DFT results

Task: estimate the r²SCAN result for In4Pd4Sr3 (I-43m, no. 217).
Answer: formation energy -0.66 eV per atom

Q: What does r²SCAN give for CaGa2Mg5 (Immm, no. 71)?
A: The formation energy is -0.21 eV per atom.

Q: What does r2SCAN+rVV10 give for C13H10O4S2 (P21/m, no. 11)?
A: The formation energy is -0.22 eV per atom.

Q: What does r²SCAN give for half-Heusler LuNiBi (F-43m)?
A: The formation energy is -0.69 eV per atom.

Task: estimate the r²SCAN result for EuIrIn4 (Pmma).
Answer: formation energy -0.50 eV per atom

Q: What does r²SCAN give for Ba8PtIn2 (C2/m)?
A: The formation energy is -0.40 eV per atom.

Q: What does r²SCAN give for PdZn3Al12 (P4/mmm)?
A: The formation energy is -0.06 eV per atom.

Q: What does r²SCAN give for Co2IrZr3 (Cmmm, no. 65)?
A: The formation energy is -0.55 eV per atom.

Task: estimate the r2SCAN+rVV10 result for InSY3 (Pnma, no. 62).
Answer: formation energy -1.24 eV per atom

Q: What does r2SCAN+rVV10 give for Fr3O4At (Imm2)?
A: The formation energy is -1.16 eV per atom.

Q: What does r²SCAN give for Mg3Rh3Sb (R-3m, no. 166)?
A: The formation energy is -0.57 eV per atom.

Task: estimate the r²SCAN result for Ir2PY (I41/amd, no. 141).
Answer: formation energy -1.10 eV per atom

Task: estimate the r2SCAN+U+rVV10 result for Cl4OTlW (C2/m, no. 12).
Answer: formation energy -1.34 eV per atom

Q: What does r²SCAN give for BrCl5Na6 (C2/m, no. 12)?
A: The formation energy is -2.04 eV per atom.

Q: What does r²SCAN give for B4Cr2Nb (Immm, no. 71)?
A: The formation energy is -0.55 eV per atom.

Q: What does r²SCAN give for Ni4Pd3V (I4/mmm, no. 139)?
A: The formation energy is -0.06 eV per atom.

Q: What does r2SCAN+rVV10 give for AuBa2GaTe5 (Cmc21, no. 36)?
A: The formation energy is -0.98 eV per atom.

Task: estimate the r²SCAN result for AuCu3Y2 (Imm2, no. 44).
Answer: formation energy -0.39 eV per atom

Q: What does r²SCAN give for Ca8InN4 (I4/m)?
A: The formation energy is -0.86 eV per atom.

Task: estimate the r2SCAN+U result for MnO4P (P-1, no. 2).
Answer: formation energy -2.30 eV per atom

Q: What does r²SCAN give for Sr3Ag2 (P4/mbm)?
A: The formation energy is -0.23 eV per atom.

Q: What does r²SCAN give for Nb3C2As (P63/mmc)?
A: The formation energy is -0.65 eV per atom.

Task: estimate the r2SCAN+U result for AlO6TiU (P-31c, no. 163).
Answer: formation energy -3.39 eV per atom

Task: estimate the r2SCAN+rVV10 result for BaBiSb (P21/m, no. 11).
Answer: formation energy -0.86 eV per atom